{"compound": "a-In-Ga-O (cation ratio In:Ga = 2:1)", "system": "O atom (bonded to 3 In; 3.58 Å from the defect) at interstitial H (charge -1; as a hydroxyl; nearest metals Ga at 2.4 Å, In at 2.5 Å, In at 2.7 Å, In at 2.9 Å and In at 3.0 Å)", "method": "r2SCAN", "remark": "such values missed their lab check; a learned potential made the glass; the structure isn't a minimum in HSE06; it may ionize in a larger cell; metals trap two of the electrons, and in HSE06 such forms are almost never as stable as charge +1", "¹⁷O quadrupole coupling constant (C_Q) [MHz]": 3.01, "quadrupole asymmetry parameter η": 0.46}
{"compound": "amorphous multicomponent oxide with In, Ga and Zn cations in a mole ratio of 3:1:2", "system": "O atom (bonded to 3 In and 1 Zn; 2.02 Å from the defect) at interstitial H (charge -1; as a hydroxyl; nearest metals Ga at 2.3 Å, In at 2.6 Å, In at 2.8 Å, In at 2.8 Å and Ga at 3.0 Å)", "method": "r2SCAN", "remark": "such values missed their lab check; a learned potential made the glass; it may ionize in a larger cell; metals trap two of the electrons, and in HSE06 such forms are almost never as stable as charge +1", "¹⁷O quadrupole coupling constant (C_Q) [MHz]": 3.60, "quadrupole asymmetry parameter η": 0.56}
{"compound": "amorphous In-Ga-Zn oxide (In:Ga:Zn = 2:1:3)", "system": "O atom (bonded to 1 In, 1 Ga and 2 Zn; 3.02 Å from the defect) at an O vacancy with two H 3.6 and 3.9 Å away (charge +2; as one H on metal and a hydroxyl; the missing O was bonded to 1 In and 3 Zn; the metals nearest to the vacant site are Zn at 1.7 Å, Zn at 2.2 Å, Zn at 2.2 Å, In at 2.5 Å and Zn at 3.0 Å)", "method": "LAK on r2SCAN geometries", "remark": "such values missed their lab check; a learned potential made the glass", "¹⁷O quadrupole coupling constant (C_Q) [MHz]": 3.83}
{"compound": "amorphous In-Zn oxide (In:Zn = 5:1)", "system": "O atom (bonded to 4 In; 2.78 Å from the defect) at an O vacancy holding two H (charge 0; as two H on metals; the missing O was bonded to 2 In and 1 Zn; nearest metals Zn at 1.9 Å, In at 2.2 Å, In at 2.4 Å, Zn at 3.2 Å and In at 3.4 Å)", "method": "r2SCAN", "remark": "such values missed their lab check; a learned potential made the glass; the structure isn't a minimum in HSE06", "¹⁷O quadrupole coupling constant (C_Q) [MHz]": 1.74, "quadrupole asymmetry parameter η": 0.19}
{"compound": "a-In-Ga-O (cation ratio In:Ga = 1:5)", "system": "O atom (bonded to 3 Ga; 2.84 Å from the defect) at an O vacancy (charge +2; the missing O was bonded to 3 Ga; nearest metals Ga at 2.1 Å, Ga at 2.4 Å, Ga at 3.0 Å, Ga at 3.1 Å and Ga at 3.6 Å)", "method": "r2SCAN", "remark": "such values missed their lab check; a learned potential made the glass; includes a lasting rearrangement of the glass", "¹⁷O quadrupole coupling constant (C_Q) [MHz]": 4.81, "quadrupole asymmetry parameter η": 0.03}
{"compound": "a-Ga-Zn-O (cation ratio Ga:Zn = 2:1)", "system": "O atom (bonded to 2 Ga at 1.80 to 1.83 Å), pristine, quenched model 6", "method": "r2SCAN", "remark": "such values missed their lab check; a learned potential made the glass", "¹⁷O quadrupole coupling constant (C_Q) [MHz]": -5.24, "quadrupole asymmetry parameter η": 0.41}
{"compound": "a-In-Zn-O (cation ratio In:Zn = 2:1)", "system": "O atom (bonded to 3 In at 2.07 to 2.08 Å), pristine, quenched model 5", "method": "HSE06 on r2SCAN geometries", "remark": "such values missed their lab check; a learned potential made the glass", "¹⁷O quadrupole coupling constant (C_Q) [MHz]": 3.67}
{"compound": "amorphous In-Ga-Zn oxide (In:Ga:Zn = 3:2:1)", "system": "O atom (bonded to 2 In and 1 Ga at 1.80 to 2.19 Å), defect-free, quenched sample 8", "method": "r2SCAN", "remark": "such values missed their lab check; a learned potential made the glass", "¹⁷O quadrupole coupling constant (C_Q) [MHz]": 4.80, "quadrupole asymmetry parameter η": 0.49}
{"compound": "a-Ga-Zn-O (cation ratio Ga:Zn = 1:2)", "system": "O atom (bonded to 1 Ga and 2 Zn; 3.73 Å from the defect) at an O vacancy (charge +2; the missing O was bonded to 1 Ga and 2 Zn; nearest metals Zn at 2.0 Å, Ga at 2.0 Å, Zn at 2.2 Å, Ga at 3.2 Å and Zn at 3.2 Å)", "method": "LAK on r2SCAN geometries", "remark": "such values missed their lab check; a learned potential made the glass; includes a lasting rearrangement of the glass", "¹⁷O quadrupole coupling constant (C_Q) [MHz]": 4.98}
{"compound": "non-crystalline InGaZnO4 formed by cooling at 3 kelvin per picosecond", "system": "O atom (bonded to 1 In, 1 Ga and 2 Zn; 3.66 Å from the defect) at interstitial H (charge +1; as a hydroxyl; nearest metals In at 2.6 Å, In at 2.6 Å, In at 2.6 Å, Zn at 2.7 Å and Zn at 3.0 Å)", "method": "LAK on r2SCAN geometries", "remark": "such values missed their lab check; a learned potential made the glass", "¹⁷O quadrupole coupling constant (C_Q) [MHz]": 2.84}
{"compound": "amorphous Ga-Zn oxide (Ga:Zn = 5:1)", "system": "O atom (bonded to 3 Ga; 3.75 Å from the defect) at interstitial H (charge +1; as a hydroxyl; nearest metals Ga at 2.4 Å, Ga at 2.4 Å, Ga at 2.6 Å, Zn at 2.7 Å and Zn at 3.1 Å)", "method": "LAK on r2SCAN geometries", "remark": "such values missed their lab check; a learned potential made the glass", "¹⁷O quadrupole coupling constant (C_Q) [MHz]": 5.42}
{"compound": "a-In-Ga-O (cation ratio In:Ga = 1:1)", "system": "O atom (bonded to 1 In and 2 Ga at 1.81 to 2.12 Å), pristine, quenched model 7", "method": "r2SCAN", "remark": "such values missed their lab check; a learned potential made the glass", "¹⁷O quadrupole coupling constant (C_Q) [MHz]": 5.40, "quadrupole asymmetry parameter η": 0.33}
{"compound": "amorphous multicomponent oxide with In, Ga and Zn cations in a mole ratio of 1:4:1", "system": "O atom (bonded to 1 In and 2 Ga; 3.96 Å from the defect) at interstitial H (charge -1; as a hydroxyl; nearest metals Ga at 2.5 Å, Zn at 2.7 Å, In at 2.7 Å, Ga at 3.0 Å and In at 3.0 Å)", "method": "LAK on r2SCAN geometries", "remark": "such values missed their lab check; a learned potential made the glass; it may ionize in a larger cell; metals trap two of the electrons, and in HSE06 such forms are almost never as stable as charge +1; includes a lasting rearrangement of the glass", "¹⁷O quadrupole coupling constant (C_Q) [MHz]": 2.65}
{"compound": "a-In-Zn-O (cation ratio In:Zn = 1:3)", "system": "O atom (bonded to 3 In and 1 Zn at 1.95 to 2.32 Å), pristine, quenched model 7", "method": "r2SCAN", "remark": "such values missed their lab check; a learned potential made the glass", "¹⁷O quadrupole coupling constant (C_Q) [MHz]": 2.14, "quadrupole asymmetry parameter η": 0.71}
{"compound": "a-In-Ga-O (cation ratio In:Ga = 3:1)", "system": "O atom (bonded to 3 In and 1 Ga; 3.40 Å from the defect) at interstitial H (charge +1; as a hydroxyl; nearest metals In at 2.7 Å, In at 2.7 Å, In at 2.8 Å, Ga at 3.1 Å and In at 3.5 Å)", "method": "LAK on r2SCAN geometries", "remark": "such values missed their lab check; a learned potential made the glass", "¹⁷O quadrupole coupling constant (C_Q) [MHz]": 2.52}
{"compound": "amorphous multicomponent oxide with In, Ga and Zn cations in a mole ratio of 5:1:3", "system": "O atom (bonded to 1 In and 2 Ga at 1.87 to 2.06 Å), pristine, quenched model 6", "method": "r2SCAN", "remark": "such values missed their lab check; a learned potential made the glass", "¹⁷O quadrupole coupling constant (C_Q) [MHz]": -4.18, "quadrupole asymmetry parameter η": 0.84}
{"compound": "amorphous multicomponent oxide with In, Ga and Zn cations in a mole ratio of 2:1:2", "system": "O atom (bonded to 1 In, 1 Ga and 2 Zn; 3.09 Å from the defect) at an O vacancy holding one H (charge -1; as H on metal; the missing O was bonded to 2 In and 1 Ga; nearest metals Ga at 1.6 Å, In at 1.6 Å, In at 2.8 Å, Ga at 3.2 Å and Zn at 3.5 Å)", "method": "LAK on r2SCAN geometries", "remark": "such values missed their lab check; a learned potential made the glass; it may ionize in a larger cell; metals trap two of the electrons, and in HSE06 such forms are almost never as stable as charge +1; the sign means little, as η is near 1", "¹⁷O quadrupole coupling constant (C_Q) [MHz]": -1.52}
{"compound": "amorphous multicomponent oxide with In, Ga and Zn cations in a mole ratio of 2:3:1", "system": "O atom (bonded to 1 In and 2 Ga; 2.86 Å from the defect) at an O vacancy with one H 3.4 Å away (charge -1; as H on metal; the missing O was bonded to 2 In, 1 Ga and 1 Zn; the metals nearest to the vacant site are In at 1.5 Å, In at 1.8 Å, In at 2.6 Å, In at 2.8 Å and Ga at 3.4 Å)", "method": "r2SCAN", "remark": "such values missed their lab check; a learned potential made the glass; metals trap two of the electrons, and in HSE06 such forms are almost never as stable as charge +1", "¹⁷O quadrupole coupling constant (C_Q) [MHz]": 4.60, "quadrupole asymmetry parameter η": 0.37}
{"compound": "amorphous multicomponent oxide with In, Ga and Zn cations in a mole ratio of 1:3:2", "system": "O atom (bonded to 1 In, 1 Ga and 1 Zn; 3.35 Å from the defect) at interstitial H (charge -1; as H on metal; nearest metals Ga at 1.8 Å, In at 1.9 Å, Ga at 3.1 Å, Ga at 3.3 Å and Ga at 3.3 Å)", "method": "LAK on r2SCAN geometries", "remark": "such values missed their lab check; a learned potential made the glass; usually not the lowest form at this charge; includes a lasting rearrangement of the glass", "¹⁷O quadrupole coupling constant (C_Q) [MHz]": 4.63}
{"compound": "amorphous In2O3", "system": "O atom (bonded to 3 In; to 4 In without the defect; 3.04 Å from the defect) at interstitial H (charge -1; as H on metal; nearest metals In at 1.9 Å, In at 2.1 Å, In at 2.9 Å, In at 3.3 Å and In at 3.4 Å)", "method": "LAK on r2SCAN geometries", "remark": "such values missed their lab check; a learned potential made the glass; usually not the lowest form at this charge", "¹⁷O quadrupole coupling constant (C_Q) [MHz]": -3.20}
{"compound": "amorphous multicomponent oxide with In, Ga and Zn cations in a mole ratio of 4:1:1", "system": "O atom (bonded to 2 In and 1 Ga; to 3 In and 1 Ga without the defect; 3.28 Å from the defect) at interstitial H (charge -1; as H on metal; nearest metals In at 1.8 Å, In at 2.1 Å, Zn at 3.0 Å, In at 3.1 Å and In at 3.4 Å)", "method": "HSE06 on r2SCAN geometries", "remark": "such values missed their lab check; a learned potential made the glass; usually not the lowest form at this charge", "¹⁷O quadrupole coupling constant (C_Q) [MHz]": 4.03}
{"compound": "a-In-Ga-O (cation ratio In:Ga = 1:2)", "system": "O atom (bonded to 2 In and 1 Ga; 2.85 Å from the defect) at an O vacancy holding one H (charge -1; as H on metal; the missing O was bonded to 2 In and 1 Ga; nearest metals In at 1.9 Å, In at 1.9 Å, Ga at 1.9 Å, In at 3.3 Å and Ga at 3.5 Å)", "method": "LAK on r2SCAN geometries", "remark": "such values missed their lab check; a learned potential made the glass; metals trap two of the electrons, and in HSE06 such forms are almost never as stable as charge +1", "¹⁷O quadrupole coupling constant (C_Q) [MHz]": 5.69}
{"compound": "amorphous multicomponent oxide with In, Ga and Zn cations in a mole ratio of 1:2:1", "system": "O atom (bonded to 1 In and 2 Ga; 3.59 Å from the defect) at an O vacancy (charge 0; the missing O was bonded to 1 In, 1 Ga and 1 Zn; nearest metals Ga at 1.7 Å, Zn at 1.7 Å, In at 2.9 Å, Ga at 3.1 Å and Ga at 3.2 Å)", "method": "HSE06 on r2SCAN geometries", "remark": "such values missed their lab check; a learned potential made the glass; includes a lasting rearrangement of the glass", "¹⁷O quadrupole coupling constant (C_Q) [MHz]": 4.92}
{"compound": "amorphous In-Ga-Zn oxide (In:Ga:Zn = 1:1:4)", "system": "O atom (bonded to 1 Ga and 2 Zn; to 1 Ga and 3 Zn without the defect; 2.65 Å from the defect) at an O vacancy with one H 3.8 Å away (charge -1; as H on metal; the missing O was bonded to 1 In, 1 Ga and 2 Zn; the metals nearest to the vacant site are Zn at 1.6 Å, In at 1.6 Å, Zn at 2.1 Å, Zn at 2.4 Å and Ga at 2.9 Å)", "method": "HSE06 on r2SCAN geometries", "remark": "such values missed their lab check; a learned potential made the glass; it may ionize in a larger cell; metals trap two of the electrons, and in HSE06 such forms are almost never as stable as charge +1", "¹⁷O quadrupole coupling constant (C_Q) [MHz]": -2.81}